Computed values

Crystal & Symmetry & System & Method & Remark & Result \\
\hline
tetragonal Fe3Ni2 & I4/mmm, #139 & (110) surface plane, film 5.3 angstroms in thickness & GGA-PBEsol & - & surface energy γ 3.13 J/m² \\
IrPt3 & Pm-3m & - & PET-OMat-S (machine-learned potential) & - & alloy formation energy referenced to the Fm-3m phases of platinum and iridium 81.89 meV/atom \\
rhombohedral PbSiGe2 & R3m, #160 & (11-20) surface plane, film 6.2 angstroms in thickness & GGA-PBEsol & - & near-Fermi-level density of states (DOS, window half-width ≈ 0.2 eV) 0.546 states/eV per atom \\
Ge3Bi3SbAs2Se12 & - & nanosheet & GGA-PBE & doubtful: the cell and its end members may not have kept one structure & ΔE_mix vs. isostructural 2D GeBiSbSe4 and 2D GeBiAsSe4 -3.631 meV/atom \\